First-principles data

With HSE06 on r2SCAN geometries, we obtain for a Ga atom (bonded to 4 O; 3.09 Å from the defect) at an O vacancy (charge 0; the missing O was bonded to 2 Ga and 1 Zn; nearest metals Zn at 1.4 Å, Ga at 1.7 Å, Ga at 3.0 Å, Ga at 3.1 Å and Ga at 3.4 Å) in amorphous gallium-zinc oxide (1:1 Ga:Zn) (remark: such values missed their lab check; a learned potential made the glass) a quadrupole coupling C_Q of ⁷¹Ga of 21.6 MHz.
With HSE06 on r2SCAN geometries, we obtain for a Ga atom (bonded to 4 O at 1.83 to 1.87 Å) (the 2nd highest in coupling of 3 such) in amorphous gallium-zinc oxide (2:1 Ga:Zn) (defect-free, melt-quenched sample 6) (remark: such values missed their lab check; a learned potential made the glass) a quadrupole coupling C_Q of ⁷¹Ga of -11.9 MHz.
Calculations on a Ga atom (bonded to 4 O; 3.50 Å from the defect) at an O vacancy with one H 3.0 Å away (charge -1; as H on metal; the missing O was bonded to 3 Ga; the metals nearest to the vacant site are Ga at 1.0 Å, Ga at 1.8 Å, Ga at 2.5 Å, Ga at 3.0 Å and Ga at 3.2 Å) in glassy Ga2O3 with HSE06 on r2SCAN geometries (remark: such values missed their lab check; a learned potential made the glass; metals trap two of the electrons; includes a lasting rearrangement of the glass; the sign means little, as η is near 1) yield a quadrupole coupling C_Q of ⁷¹Ga of -13.1 MHz.
With LAK on r2SCAN geometries, we obtain for a Ga atom (with a share of the trapped electrons; neighbours O at 1.86, 1.90 and 1.91 Å; nearest metal Ga at 2.61 Å; 3.68 Å from the defect) at interstitial H (charge -1; as a hydroxyl; nearest metals Ga at 2.4 Å, Ga at 2.6 Å, Zn at 2.7 Å, Ga at 3.0 Å and Ga at 3.2 Å) in amorphous Ga-Zn oxide (Ga:Zn = 5:1) (remark: such values missed their lab check; a learned potential made the glass; metals trap two of the electrons; includes a lasting rearrangement of the glass) a quadrupole coupling C_Q of ⁷¹Ga of -25.5 MHz and a field-gradient asymmetry η of 0.35.
Calculations on a Ga atom (bonded to 5 O; 3.50 Å from the defect) at interstitial H (charge -1; as H on metal; nearest metals Ga at 1.6 Å, In at 2.0 Å, In at 3.3 Å, Ga at 3.4 Å and Ga at 3.5 Å) in amorphous indium-gallium oxide (1:5 In:Ga) with r2SCAN (remark: such values missed their lab check; a learned potential made the glass; usually not the lowest form at this charge) yield a quadrupole coupling C_Q of ⁷¹Ga of -10.8 MHz and a field-gradient asymmetry η of 0.83.
With HSE06 on r2SCAN geometries, we obtain for a Ga atom (bonded to 4 O at 1.85 to 1.86 Å) in non-crystalline In–Ga–Zn oxide with [In]:[Ga]:[Zn] = 1:4:1 (defect-free, melt-quenched sample 8) (remark: such values missed their lab check; a learned potential made the glass) a quadrupole coupling C_Q of ⁷¹Ga of -12.2 MHz.
Calculations on a Ga atom (bonded to 5 O; 3.36 Å from the defect) at interstitial H (charge -1; as H on metal; nearest metals Ga at 1.6 Å, Ga at 2.2 Å, Ga at 2.6 Å, In at 2.8 Å and Ga at 3.1 Å) in amorphous indium-gallium oxide (1:2 In:Ga) with LAK on r2SCAN geometries (remark: such values missed their lab check; a learned potential made the glass; usually not the lowest form at this charge) yield a quadrupole coupling C_Q of ⁷¹Ga of 20.9 MHz.